amorphous Ga2O3, O atom (bonded to 3 Ga; 3.09 Å from the defect) (the higher in coupling of 2 such) at interstitial H (charge -1; as a hydroxyl; nearest metals Ga at 2.4 Å, Ga at 2.5 Å, Ga at 2.7 Å, Ga at 2.9 Å and Ga at 3.2 Å); HSE06 on r2SCAN geometries (remark: such values missed their lab check; a learned potential made the glass; metals trap two of the electrons; includes a lasting rearrangement of the glass); quadrupole coupling C_Q of ¹⁷O 5.95 MHz
rutile SnO$_{2}$, cadmium dopant on a tin site, net spin 3 μB at charge +1 and 2 μB at charge 0, in a metastable form at charge 0; DD-r2SCAN (remark: such values missed their lab check); vertical emission energy if radiative (electron capture at charge +1) 2.35 eV; vertical photoionization energy (electron release from charge 0) 3.66 eV; vertical emission energy if radiative (hole capture at charge 0) 0.33 eV; vertical photoionization energy (hole release from charge +1) 1.64 eV
bare Cu(100) surface, surface Cu atom (bonded to 8 Cu, and to C of the adsorbate; 0.1 Å above the adsorbate-free surface's top heavy atom; one of 2 alike) beside the adsorbed product of the step AlMe3 → AlMe2* + Me*, coverage 0.99 per nm²; r2SCAN ΔSCF on r2SCAN+rVV10 geometries (remark: its lab check passed, but had no case like this; the product may have lower forms); core-level Cu 2p3/2 binding energy (from the Fermi level, calibrated to one measured line) 932.55 eV; core-level Cu 2p3/2 binding-energy shift (relative to the substrate's own line) -0.25 eV; initial-state part of the Cu 2p3/2 shift (relative to the substrate's own line) -0.34 eV; final-state (screening) part of the Cu 2p3/2 shift (relative to the substrate's own line) 0.09 eV
slab model of the tetragonal ZrO$_{2}$ (101) surface (P42/nmc, free-standing, 6 cation layers), indexed on a 3.6 × 3.6 × 5.2 Å cell, with 2 H2O taken up on each face, doped with 1 Al for Zr and 1 interstitial H per 45 Å² cell, dopants in the second cation layer; r2SCAN on r2SCAN+rVV10 geometries (remark: not checked against measurements); solution energy (taking up corundum and H2O and giving off monoclinic ZrO2) 0.572 eV per Al
gaseous AlMe2(OtBu), name: (tert-butoxo)dimethylaluminium; binary-encounter-Bethe (BEB) theory on Hartree-Fock orbitals with an ωB97M-V threshold (remark: this method missed its lab check); peak total electron-impact ionization cross section 20.6 Å²
α-quartz SiO$_{2}$ [P3$_{2}$21], carbon–sodium defect pair (C$_\text{O}$–Na$_\text{i}$), in its lowest form at each charge; DFT-HSE06 (remark: the supercell may bias an open shell's anisotropy; not checked against measurements); lowest principal value of the elastic dipole (positive if it expands the crystal) (charge 0) 0.4 eV; middle principal value of the elastic dipole (positive if it expands the crystal) (charge 0) 5.5 eV; highest principal value of the elastic dipole (positive if it expands the crystal) (charge 0) 8.2 eV
bare (0001) surface of α-Al$_{2}$O$_{3}$, band of the rock of CH3 bonded to N (the 4th highest in wavenumber of 4 such; 5 modes per cell) at the reacting site after the step SiMe2(NMe2)2 → SiMe2(NMe2)* + NMe2*, 1.4 nm² cell; r2SCAN+rVV10 (remark: such values missed their lab check in r2SCAN+rVV10; other bonds also changed, which the equation doesn't show; the product may have lower forms); harmonic wavenumber of the band's lowest mode 1089 cm-1; harmonic wavenumber of the band's highest mode 1155 cm-1
anatase TiO2 [I41/amd], Mg on Ti's site next to interstitial H, charge -1, C1 but nearly Cs symmetry, local vibrational mode: the highest of 2, mainly a stretch of O-H; HSE06 at r2SCAN's lattice; harmonic wavenumber 3684 cm-1
monoclinic ZrO$_{2}$, iridium dopant on a zirconium site, charge +2, spin 3/2, about C1 symmetry, nucleus: O with 1 Ir at 1.87 Å and 2 Zr at 2.34 to 2.40 Å, 1.87 Å from the atom with the most spin; DFT-HSE06; net p spin on the atom (in its PAW sphere) 0.322 electrons
zinc blende GaAs [F-43m], sulfur–vacancy defect pair (S$_\text{As}$–V$_\text{Ga}$), charge -2; DFT-r2SCAN; Bader charge of As (one atom 2.8 Å from the defect's centre) -0.51 e; Bader charge of As (mean over 2 atoms 2.9 Å from the defect's centre) -0.52 e; Bader charge of Ga (mean over 3 atoms 3.0 Å from the defect's centre) 0.78 e; Bader charge of Ga (mean over 6 atoms 4.1 Å from the defect's centre) 0.63 e; Bader charge of Ga (mean over 3 atoms 5.0 Å from the defect's centre) 0.63 e
decomposition of *(CH3)2NNH2 to *N(CH3)2 and *NH2 on CO-modified Ir(111) (CO coverage 7.8 nm⁻²), 1.03 nm² cell; rev-vdW-DF2 (remark: this method missed its lab check on clean surfaces' barriers; the layer rearranges into a higher form than its reference, and a lower one may exist; any barrier to entering the layer is left out); energy of the transition state relative to the gas-phase reactant -0.43 eV
4H-SiC [P63mc], C on Si's site next to Ti on Si's site, 4H polytype, charge 0, on the Si site with 4 C at 1.88 to 1.89 Å, atom: Ti with 4 C at 1.99 to 2.04 Å, part of the defect; r2SCAN ΔSCF (remark: such values missed their lab check, which had only other elements); core-level Ti 2p binding-energy shift (relative to Ti on Si's site at charge 0) -0.05 eV; initial-state part of the Ti 2p shift (relative to Ti on Si's site at charge 0) -0.02 eV; final-state (screening) part of the Ti 2p shift (relative to Ti on Si's site at charge 0) -0.03 eV